DFT results

GGA-PBEsol predicts that a film with its surfaces parallel to the (100) planes of PdSc3O (thickness: approx. 9 Å, indexing: ordered cell, substitution: Lu for outermost Sc) has a calculated energy gap of 0.00 eV.

MACE-MPA-0 (machine-learned potential) gives Ti4HfC5 [I4/m, #87] a volume of 10.7 Å3/atom.